Calculated properties

| formula | symmetry | system | method | remark | result |
|---|---|---|---|---|---|
| Nb4N3 | I4/mmm, tetragonal | interstitial H diffusion, in the (001) plane, along the overall fastest direction, excluding tunneling, 1 bar H2 atmosphere, hypothetical dilute solution without compound formation | RPBE + harmonic transition-state theory on rescaled r2SCAN geometries and vibrations | not checked against measurements; a lower path may have been missed; beyond the dilute limit, so only a formal value | common logarithm of the permeability coefficient in atoms per metre per second at 100 °C -19.0; common logarithm of the permeability coefficient in atoms per metre per second at 400 °C -1.6 |
| Ru2Al3 | I4/mmm, tetragonal | interstitial B diffusion, highest-D direction, (001) in-plane, exposed to B2H6 and H2 each at 1 bar, Henrian behavior and no compound precipitation assumed | r2SCAN+rVV10 + harmonic transition-state theory on rescaled r2SCAN geometries and vibrations | not checked against measurements; beyond the dilute limit, so only a formal value | common logarithm of the permeability coefficient in atoms per metre per second at 400 °C 7.2; common logarithm of the permeability coefficient in atoms per metre per second at 800 °C 14.8 |
| Ti5Si3 | P63/mcm | B migration by the interstitial mechanism, in the fastest direction, along [001], under 1 bar each of B2H6 and H2, as if the solution stayed dilute and no compound formed | RPBE + harmonic transition-state theory on rescaled r2SCAN geometries and vibrations | not checked against measurements; beyond the dilute limit, so only a formal value | common logarithm of the permeability coefficient in atoms per metre per second at 100 °C 4.9; common logarithm of the permeability coefficient in atoms per metre per second at 400 °C 15.0; common logarithm of the permeability coefficient in atoms per metre per second at 800 °C 19.8 |
| Hf | P63/mmc | Cl migration by the interstitial mechanism, in the fastest direction, within the (001) plane, under 1 bar each of HCl and H2, as if the solution stayed dilute and no compound formed | PBEsol + harmonic transition-state theory on rescaled r2SCAN geometries and vibrations | not checked against measurements | common logarithm of the permeability coefficient in atoms per metre per second at 100 °C -10.5; common logarithm of the permeability coefficient in atoms per metre per second at 400 °C 1.9; common logarithm of the permeability coefficient in atoms per metre per second at 800 °C 7.8 |